First-principles data

At the HSE06 hybrid DFT level, orthorhombic TiTe3Se (Ama2) shows a density of states within about 0.2 eV of the Fermi level of 0.125 states/eV per atom, a shear modulus (Hill average) of 25.95 GPa, a Young's modulus (Hill average) of 62.76 GPa, a Poisson's ratio (Hill average) of 0.209, a longitudinal speed of sound in a polycrystal of 3.397 km/s and a transverse speed of sound in a polycrystal of 2.060 km/s.
According to r2SCAN meta-GGA, Ti2MoGe6 (C222) has a density of states within about 0.2 eV of the Fermi level of 0.311 states/eV per atom.
At the HSE06 hybrid DFT level, orthorhombic Al3Ni (Pmmm) (biaxially strained by -1.6% in the (010) plane) shows a density of states within about 0.2 eV of the Fermi level of 0.299 states/eV per atom and a mean Fermi velocity of 9.727 10⁵ m/s.
According to GGA-PBEsol, tetragonal PdCo2Si2 (P4/mbm) has a density of states within about 0.2 eV of the Fermi level of 0.544 states/eV per atom.
At the HSE06 hybrid DFT level, cubic Pd5Ca (F-43m) (lattice fixed to that of SrPd5) shows a density of states within about 0.2 eV of the Fermi level of 0.562 states/eV per atom.
According to r2SCAN meta-GGA, rhombohedral Sn2TaS6 (R-3) has a density of states within about 0.2 eV of the Fermi level of 0.222 states/eV per atom.
According to GGA-PBEsol, tetragonal Cu3Au (I4/mmm) (+4.5% strain along the [001] axis, no transverse cell relaxation) has a density of states within about 0.2 eV of the Fermi level of 0.289 states/eV per atom, a mean Fermi velocity of 10.26 10⁵ m/s, an energy relative to the unstrained cell of 13.27 meV/atom and a uniaxial stress, positive in tension of 8.383 GPa.
According to GGA-PBEsol, tetragonal SiNbO4 (I-4m2) has a density of states within about 0.2 eV of the Fermi level of 0.564 states/eV per atom.
At the r2SCAN meta-GGA level, Zr4TiO5 (C2/m) shows a density of states within about 0.2 eV of the Fermi level of 0.232 states/eV per atom.
According to GGA-PBEsol, Fe6CoPt2Ni (P4mm) has a density of states within about 0.2 eV of the Fermi level of 0.845 states/eV per atom, a spin polarisation near the Fermi level of -46.41 % and a largest spin moment on one atom of 2.900 μB.
At the HSE06 hybrid DFT level, orthorhombic InZr2 (Cmcm) (lattice fixed to that of Ti2In) shows a density of states within about 0.2 eV of the Fermi level of 0.559 states/eV per atom.
According to WC, tetragonal RuCo3La2Ge4 (P-4m2) has a density of states within about 0.2 eV of the Fermi level of 0.642 states/eV per atom, a spin polarisation near the Fermi level of 16.02 % and a largest spin moment on one atom of 0.587 μB.